Simulation summary

Q: What does LDA give for ZrSnS2Te2 (P3m1) (-0.75% uniaxial strain along [11-20])?
A: The mean atomic volume is 26 Å3/atom.